{"compound": "ZnIn2SnSb4", "space_group": "I-42m", "system": "interstitial H", "method": "a hydrogen-like model (on r2SCAN's band mass)", "remark": "a hydrogen-like estimate", "EC − ED (HSE06) [eV]": 0.00, "ionisation energy of the defect's deepest level with respect to the nearer band edge (HSE06) [eV]": 0.00}
{"compound": "rhombohedral Zn₄TeSe₃", "space_group": "R3m", "system": "tellurium-site iodine", "method": "a hydrogen-like model (on r2SCAN+rVV10's band mass)", "remark": "a hydrogen-like estimate", "EC − ED (HSE06) [eV]": 0.02, "ionisation energy of the defect's deepest level with respect to the nearer band edge (HSE06) [eV]": 0.02}
{"compound": "orthorhombic lead sulphide", "space_group": "Cmcm", "system": "sulfur interstitial", "method": "the study of a defect in HSE06 (with r2SCAN+rVV10's lattice and size correction)", "EC − ED (HSE06) [eV]": 1.37, "ionisation energy of the defect's deepest level with respect to the nearer band edge (HSE06) [eV]": 0.29}
{"compound": "CaTi3O7", "space_group": "Pnma", "system": "Ga on Ca's site", "method": "the study of a defect in HSE06 (with r2SCAN's lattice and size correction)", "EC − ED (HSE06) [eV]": 0.99, "ionisation energy of the defect's deepest level with respect to the nearer band edge (HSE06) [eV]": 0.99}
{"compound": "monoclinic Zn₂GeSiN₄", "space_group": "P2₁", "system": "germanium-site molybdenum", "method": "the study of a defect in HSE06 (with r2SCAN's lattice and size correction)", "EC − ED (HSE06) [eV]": 1.44, "ionisation energy of the defect's deepest level with respect to the nearer band edge (HSE06) [eV]": 1.77}
{"compound": "orthorhombic SnGe₃O₈", "space_group": "Immm", "system": "tin-site rhodium", "method": "the study of a defect in HSE06 (with r2SCAN's lattice and size correction)", "EC − ED (HSE06) [eV]": 2.57, "defect acceptor ionization energy EA − EV calculated with HSE06 [eV]": 2.04, "ionisation energy of the defect's deepest level with respect to the nearer band edge (HSE06) [eV]": 1.26}
{"compound": "triclinic rhenium ditelluride", "space_group": "P-1", "system": "rhenium-site lithium", "method": "the study of a defect in HSE06 (with r2SCAN+rVV10's lattice and size correction)", "EC − ED (HSE06) [eV]": 0.82, "defect acceptor ionization energy EA − EV calculated with HSE06 [eV]": 0.23, "ionisation energy of the defect's deepest level with respect to the nearer band edge (HSE06) [eV]": 0.23}
{"compound": "monoclinic Zn₂MgTe₃", "space_group": "Cc", "system": "sodium interstitial", "method": "the study of a defect in HSE06 (with r2SCAN+rVV10's lattice and size correction)", "EC − ED (HSE06) [eV]": 0.24, "defect acceptor ionization energy EA − EV calculated with HSE06 [eV]": 2.35, "ionisation energy of the defect's deepest level with respect to the nearer band edge (HSE06) [eV]": 0.24}
{"compound": "triclinic ZrHf₃O₈", "space_group": "P-1", "system": "zirconium-site vanadium", "method": "the study of a defect in HSE06 (with r2SCAN's lattice and size correction)", "EC − ED (HSE06) [eV]": 4.03, "defect acceptor ionization energy EA − EV calculated with HSE06 [eV]": 2.33, "ionisation energy of the defect's deepest level with respect to the nearer band edge (HSE06) [eV]": 2.33}
{"compound": "HfZr3O8", "space_group": "P1", "system": "Cl on O's site", "method": "the study of a defect in HSE06 (on r2SCAN's structures)", "EC − ED (HSE06) [eV]": 0.53, "defect acceptor ionization energy EA − EV calculated with HSE06 [eV]": 5.07, "ionisation energy of the defect's deepest level with respect to the nearer band edge (HSE06) [eV]": 0.53}
{"compound": "orthorhombic W₃Sr₅O₁₄", "space_group": "Aea2", "system": "strontium-site indium", "method": "the study of a defect in HSE06 (with r2SCAN's lattice and size correction)", "EC − ED (HSE06) [eV]": 0.68, "ionisation energy of the defect's deepest level with respect to the nearer band edge (HSE06) [eV]": 0.68}
{"compound": "rhombohedral WIn₆O₁₂", "space_group": "R-3", "system": "bromine interstitial", "method": "the study of a defect in HSE06 (with r2SCAN's lattice and size correction)", "EC − ED (HSE06) [eV]": 1.82, "defect acceptor ionization energy EA − EV calculated with HSE06 [eV]": 1.94, "ionisation energy of the defect's deepest level with respect to the nearer band edge (HSE06) [eV]": 1.82}